Relaxed structures from a DFT study of an ordered monolayer of the carboxylic acid C13H26O2 (R-COOH → RCOO* + ½ H2, R = dodecyl) on bare θ-TaN(0001), ending in Ta

They can include metastable forms, forms that only their symmetry keeps from distorting, and reference structures, such as a clean host or a free molecule. Many lattices were held, and may come from another functional. Learned potentials proposed many of the starting structures, and made any amorphous part.

A slab (26 C, 50 H, 21 N, 4 O and 28 Ta atoms), relaxed in rev-vdW-DF2 with the first 21 atoms held:
129
Lattice="-10.1499 2.93 0 -2.5375 -4.395 0 0 0 48" pbc="T T F"
Ta -5.075 -2.93 1
Ta -7.612 -1.465 1
Ta -2.538 -1.465 1
Ta -10.15 0 1
Ta -5.075 0 1
Ta 0 0 1
Ta -7.612 1.465 1
N -6.767 -2.93 2.44
N -1.692 -2.93 2.44
N -9.304 -1.465 2.44
N -4.229 -1.465 2.44
N -6.767 0 2.44
N -1.692 0 2.44
N -9.304 1.465 2.44
Ta -5.075 -2.93 3.88
Ta -7.612 -1.465 3.88
Ta -2.538 -1.465 3.88
Ta -10.15 0 3.88
Ta -5.075 0 3.88
Ta 0 0 3.88
Ta -7.612 1.465 3.88
N -6.765 -2.936 5.34
N -1.692 -2.926 5.337
N -9.306 -1.466 5.327
N -4.229 -1.465 5.339
N -6.763 -0.003 5.337
N -1.693 0.003 5.34
N -9.306 1.468 5.332
Ta -2.54 -4.39 6.786
Ta -5.07 -2.932 6.795
Ta -7.618 -1.472 6.769
Ta -2.534 -1.46 6.792
Ta -10.153 0.004 6.775
Ta -5.071 -0.006 6.791
Ta -7.615 1.462 6.772
N -6.763 -2.927 8.237
N -9.335 -1.463 8.198
N -4.222 -1.466 8.242
N -11.83 -0.004 8.215
N -6.776 -0.009 8.22
N -1.687 0.006 8.235
N -9.306 1.471 8.212
Ta -7.7 -1.465 9.612
Ta -7.624 1.462 9.639
Ta -5.089 -2.876 9.69
Ta -5.076 -0.05 9.701
Ta -10.155 0.012 9.687
Ta -10.105 2.917 9.749
Ta -2.497 -1.502 9.756
O -6.662 -2.577 11.133
O -6.735 -0.202 11.066
C -5.89 -1.362 11.476
C -0.897 -1.373 11.547
O -2.287 -1.337 11.733
H -9.976 -0.444 11.683
O -0.356 -0.087 11.703
C -10.259 0.495 12.3
H -9.287 0.942 12.56
H -5.17 -3.429 12.818
C -5.62 -1.306 12.954
H -10.209 -2.138 13.218
H -5.029 -0.396 13.166
H -11.954 -0.398 13.313
H -3.836 -2.455 13.415
H -6.604 -1.179 13.449
C -4.929 -2.573 13.474
C -10.913 -0.123 13.541
C -10.146 -1.362 14.01
H -9.067 -1.128 14.11
H -10.932 0.643 14.339
H -2.634 -0.664 14.531
H -6.477 -2.95 14.935
C -5.369 -2.946 14.889
H -7.732 0.376 14.95
C -10.665 -1.928 15.33
C -2.316 0.071 15.296
H -1.208 0.07 15.269
H -9.226 2.338 15.262
H -5.037 -2.18 15.617
C -7.497 1.132 15.725
H -6.392 1.225 15.729
H -10.498 -1.188 16.136
H -2.65 -2.504 16.266
H -7.755 -1.487 16.698
H -3.903 -0.359 16.7
C -2.795 -0.384 16.672
C -2.312 -1.785 17.038
H -1.204 -1.81 17.006
H -9.078 0.603 17.103
C -7.97 0.63 17.09
H -6.325 -0.742 17.419
H -2.459 0.337 17.443
C -7.433 -0.752 17.461
H -7.679 1.361 17.869
H -0.094 0.02 18.019
C -2.786 -2.252 18.412
H -3.893 -2.23 18.443
H -5.184 1.049 18.444
H -11.336 -0.737 18.746
C -2.294 -3.648 18.783
C -7.88 -1.226 18.844
H -8.988 -1.219 18.894
H -6.259 -2.629 19.126
C -7.365 -2.62 19.2
H -2.451 -1.529 19.18
H -7.542 -0.5 19.608
H -10.215 1.094 19.782
C -2.758 -4.107 20.165
H -5.085 -0.815 20.178
H -1.329 0.304 20.202
C -9.868 1.825 20.538
H -8.761 1.809 20.48
C -5.238 1.3 20.594
H -6.343 1.305 20.675
H -3.609 -0.097 20.825
H -2.422 -3.377 20.926
C -4.711 -0.095 20.929
H -7.413 -2.374 21.35
H -10.112 -0.776 21.546
C -10.304 1.365 21.928
H -1.26 -1.556 21.984
C -5.09 -0.566 22.332
C -9.777 -0.026 22.281
H -8.674 -0.039 22.283
H -4.717 -1.584 22.532
H -6.185 -0.579 22.464
H -9.956 2.098 22.679
H -4.673 0.103 23.102
H -10.117 -0.354 23.276

A slab (26 C, 50 H, 21 N, 4 O and 28 Ta atoms), relaxed in rev-vdW-DF2 with the first 21 atoms held:
129
Lattice="-10.1499 2.93 0 -2.5375 -4.395 0 0 0 48" pbc="T T F"
Ta -5.075 -2.93 1
Ta -7.612 -1.465 1
Ta -2.538 -1.465 1
Ta -10.15 0 1
Ta -5.075 0 1
Ta 0 0 1
Ta -7.612 1.465 1
N -6.767 -2.93 2.44
N -1.692 -2.93 2.44
N -9.304 -1.465 2.44
N -4.229 -1.465 2.44
N -6.767 0 2.44
N -1.692 0 2.44
N -9.304 1.465 2.44
Ta -5.075 -2.93 3.88
Ta -7.612 -1.465 3.88
Ta -2.538 -1.465 3.88
Ta -10.15 0 3.88
Ta -5.075 0 3.88
Ta 0 0 3.88
Ta -7.612 1.465 3.88
N -6.765 -2.929 5.339
N -1.69 -2.927 5.335
N -9.302 -1.464 5.338
N -4.227 -1.467 5.342
N -6.768 -0.001 5.343
N -1.696 0.002 5.342
N -9.302 1.463 5.339
Ta -5.076 -2.927 6.793
Ta -7.616 -1.466 6.787
Ta -2.538 -1.464 6.787
Ta -10.144 -0.002 6.781
Ta -5.072 -0.002 6.777
Ta -0.001 -0.001 6.767
Ta -7.61 1.469 6.784
N -6.754 -2.922 8.229
N -9.318 -1.476 8.234
N -4.232 -1.465 8.236
N -11.829 0.015 8.201
N -6.762 0.014 8.234
N -1.69 0.009 8.24
N -9.287 1.475 8.225
Ta -12.65 -1.419 9.598
Ta -5.049 0.014 9.629
Ta -5.127 -2.903 9.734
Ta -7.596 -1.477 9.687
Ta -2.452 -1.487 9.699
Ta -10.181 -0.001 9.68
Ta -7.591 1.475 9.705
O -1.454 -0.171 11.122
O -6.658 -0.041 11.063
O -9.58 1.508 11.13
O -4.759 -1.424 11.278
C -0.874 -1.498 11.447
C -6.19 -1.414 11.507
H -10.99 -1.016 12.457
H -3.87 0.598 12.782
C -1.136 -1.854 12.883
H -2.236 -1.853 13.006
H -7.64 -1.589 13.045
C -6.539 -1.646 12.956
C -10.726 -0.294 13.254
H -9.621 -0.256 13.265
H -4.933 -3.033 13.393
C -6.038 -3.002 13.459
H -0.735 -1.06 13.544
H -6.111 -0.822 13.566
H -8.476 1.492 14.078
H -2.205 -3.751 14.572
C -11.246 -0.815 14.59
H -3.775 -1.061 14.665
H -9.627 -2.21 14.921
C -3.939 1.082 14.892
C -8.197 2.176 14.903
H -5.045 1.101 14.95
H -2.322 -0.294 15.316
C -3.429 -0.279 15.371
H -10.965 -0.124 15.407
H -6.121 -2.518 15.578
H -8.528 -0.473 15.757
H -9.828 1.638 16.219
C -8.719 1.633 16.23
H -3.704 -2.794 16.476
C -8.22 0.227 16.557
H -7.112 0.221 16.551
C -3.864 -0.659 16.786
H -4.97 -0.643 16.85
H -8.429 2.321 17.047
H -2.246 -2.051 17.14
C -3.352 -2.038 17.206
H -8.548 -2.399 17.5
H -3.508 0.105 17.504
H -9.828 -0.265 17.918
C -8.719 -0.277 17.91
H -7.116 -1.69 18.25
C -8.224 -1.676 18.272
H -1.08 -0.199 18.255
C -3.775 -2.464 18.612
H -4.881 -2.451 18.684
H -8.41 0.434 18.699
H -12.302 -0.932 18.918
C -3.258 -3.851 18.995
H -3.416 -1.718 19.348
H -6.01 0.126 19.3
C -8.708 -2.136 19.647
H -9.816 -2.123 19.667
H -11.122 0.899 20.036
C -5.673 0.871 20.047
H -4.565 0.852 20.009
H -8.388 -1.4 20.409
C -1.131 0.098 20.399
H -2.236 0.105 20.479
H -9.65 1.633 20.677
C -10.754 1.642 20.771
H -3.309 -3.556 21.139
H -5.964 -1.71 21.117
C -6.136 0.443 21.44
H -7.242 0.464 21.474
H -10.97 -0.951 21.828
C -5.631 -0.944 21.837
H -4.529 -0.97 21.858
C -11.143 1.197 22.181
H -5.797 1.191 22.181
H -2.096 -1.725 22.272
C -10.607 -0.189 22.538
H -9.505 -0.207 22.505
H -5.992 -1.24 22.835
H -0.623 -0.99 22.911
H -10.915 -0.497 23.549

A slab (26 C, 50 H, 21 N, 4 O and 28 Ta atoms), relaxed in rev-vdW-DF2 with the first 21 atoms held:
129
Lattice="-10.1499 2.93 0 -2.5375 -4.395 0 0 0 48" pbc="T T F"
Ta -5.075 -2.93 1
Ta -7.612 -1.465 1
Ta -2.538 -1.465 1
Ta -10.15 0 1
Ta -5.075 0 1
Ta 0 0 1
Ta -7.612 1.465 1
N -6.767 -2.93 2.44
N -1.692 -2.93 2.44
N -9.304 -1.465 2.44
N -4.229 -1.465 2.44
N -6.767 0 2.44
N -1.692 0 2.44
N -9.304 1.465 2.44
Ta -5.075 -2.93 3.88
Ta -7.612 -1.465 3.88
Ta -2.538 -1.465 3.88
Ta -10.15 0 3.88
Ta -5.075 0 3.88
Ta 0 0 3.88
Ta -7.612 1.465 3.88
N -6.767 -2.933 5.329
N -1.693 -2.93 5.322
N -9.302 -1.467 5.325
N -4.232 -1.466 5.328
N -6.768 -0.002 5.332
N -1.693 -0.001 5.33
N -9.301 1.468 5.325
Ta -5.079 -2.932 6.785
Ta -12.685 -1.464 6.777
Ta -7.611 -1.47 6.786
Ta -2.543 -1.466 6.78
Ta -10.147 0.002 6.768
Ta -5.075 -0.004 6.785
Ta -7.612 1.466 6.785
N -6.767 -2.941 8.209
N -9.312 -1.46 8.2
N -4.236 -1.474 8.204
N -11.833 -0.004 8.187
N -6.773 -0.006 8.245
N -1.695 -0.007 8.236
N -9.298 1.477 8.182
Ta -10.143 0.026 9.613
Ta -5.097 -2.962 9.748
Ta -12.661 -1.452 9.744
Ta -7.641 -1.452 9.684
Ta -2.51 -1.482 9.669
Ta -5.089 -0.041 9.736
Ta -7.614 1.493 9.775
C -1.676 -0.055 11.462
C -6.795 -0.004 11.489
O -2.836 -4.305 11.693
O -4.902 -3.229 11.695
H -7.478 -2.128 11.726
H -3.004 -1.892 11.703
O -5.39 0.018 11.678
O -7.374 1.252 11.736
C -2.291 -1.208 12.274
C -7.458 -1.132 12.283
H -11.009 0.097 12.293
H -8.506 -0.867 12.493
C -1.282 -2.092 13.012
H -3.008 -0.732 12.969
H -5.635 -1.64 13.313
H -10.587 1.46 13.35
C -6.686 -1.455 13.577
H -4.821 0.899 13.621
H -10.994 -1.761 13.848
H -2.883 -3.249 13.913
C -1.897 -2.84 14.196
H -6.708 -0.547 14.209
C -7.229 -2.665 14.333
H -8.235 -2.449 14.743
C -11.152 -1.049 14.682
H -10.149 -0.651 14.939
H -5.269 -3.251 15.025
H -2.076 -2.122 15.021
H -4.261 -0.82 15.344
C -6.286 -3.117 15.45
H -8.211 0.72 15.486
H -10.212 2.248 15.639
C -9.192 2.605 15.887
C -4.186 -0.027 16.113
H -6.189 -2.325 16.216
C -8.341 1.419 16.337
H -5.211 0.09 16.52
H -7.323 1.772 16.595
H -11.855 -1.086 16.734
H -2.221 -0.593 16.824
H -3.711 -2.6 17.11
H -7.966 -1.225 17.12
C -3.248 -0.488 17.228
H -9.952 0.317 17.267
C -8.932 0.666 17.527
C -3.672 -1.804 17.878
C -8.088 -0.527 17.972
H -3.183 0.299 18.002
H -7.068 -0.18 18.227
H -4.71 -1.705 18.257
H -9.06 1.365 18.378
H -1.724 -2.361 18.641
H -5.178 1.219 18.768
H -9.698 -1.633 18.903
H -0.692 0.047 18.946
C -2.757 -2.24 19.023
C -8.68 -1.28 19.162
C -7.833 -2.47 19.613
C -3.203 -3.536 19.697
H -2.706 -1.432 19.776
H -6.811 -2.12 19.86
H -8.809 -0.58 20.012
H -4.247 -3.422 20.052
H -11.42 -1.123 20.528
H -4.892 -0.727 20.46
H -6.896 0.826 20.56
H -10.371 1.255 20.738
C -5.88 1.185 20.815
C -2.319 -3.96 20.871
C -5.019 0.007 21.272
C -10.372 2.048 21.509
H -2.317 -3.162 21.639
H -4.012 0.346 21.571
H -8.548 -2.497 21.651
H -1.274 -0.789 21.842
H -5.466 -0.517 22.132
H -8.45 1.483 22.374
C -9.498 1.619 22.687
H -9.845 0.668 23.122
H -9.509 2.378 23.487

A slab (21 N and 28 Ta atoms), relaxed in rev-vdW-DF2 with the first 21 atoms held:
49
Lattice="-10.1499 2.93 0 -2.5375 -4.395 0 0 0 48" pbc="T T F"
Ta -5.075 -2.93 1
Ta -7.612 -1.465 1
Ta -2.538 -1.465 1
Ta -10.15 0 1
Ta -5.075 0 1
Ta 0 0 1
Ta -7.612 1.465 1
N -6.767 -2.93 2.44
N -1.692 -2.93 2.44
N -9.304 -1.465 2.44
N -4.229 -1.465 2.44
N -6.767 0 2.44
N -1.692 0 2.44
N -9.304 1.465 2.44
Ta -5.075 -2.93 3.88
Ta -7.612 -1.465 3.88
Ta -2.538 -1.465 3.88
Ta -10.15 0 3.88
Ta -5.075 0 3.88
Ta 0 0 3.88
Ta -7.612 1.465 3.88
N -6.767 -2.931 5.331
N -1.692 -2.93 5.331
N -9.304 -1.465 5.331
N -4.229 -1.466 5.331
N -6.767 0 5.331
N -1.692 -0.001 5.331
N -9.304 1.464 5.331
Ta -5.075 -2.93 6.785
Ta -7.612 -1.465 6.785
Ta -2.538 -1.465 6.785
Ta -10.15 0 6.785
Ta -5.075 0 6.785
Ta 0 0 6.785
Ta -7.612 1.465 6.785
N -6.767 -2.93 8.205
N -1.691 -2.93 8.205
N -9.305 -1.466 8.205
N -4.23 -1.466 8.205
N -6.767 -0.001 8.205
N -1.692 -0.001 8.205
N -9.305 1.465 8.204
Ta -5.076 -2.93 9.674
Ta -7.613 -1.466 9.673
Ta -2.538 -1.465 9.673
Ta -10.15 0 9.673
Ta -5.076 -0.001 9.673
Ta -0.001 -0.001 9.672
Ta -7.613 1.465 9.673
